Computed values

hydroxylated m-HfO2(-111) with terminal and bridging OH coverages of 2.3 and 2.3 nm⁻², surface Hf atom (bonded to 6 O, and to N of the adsorbate; 1.5 Å below the adsorbate-free surface's top heavy atom) beside intact adsorbed HfCp(NMe2)3, adsorbed at an areal density of 0.76/nm² | r2SCAN+rVV10 | shortest Hf–O bond length 2.07 Å | longest Hf–O bond length 2.23 Å | surface–adsorbate Hf–N bond length 2.40 Å